Computed values

Q: What does r2SCAN meta-GGA give for H interstitial in amorphous InGaZnO4 (168-atom sample no. 2, Fermi level at the conduction band minimum, against ½H2) (remark: a learned potential made the glass; the activation energy is too high, to judge by measurements)?
A: The formation plus migration energy for long-range diffusion, from the lowest-energy site, charge state +1 is 0.01 eV.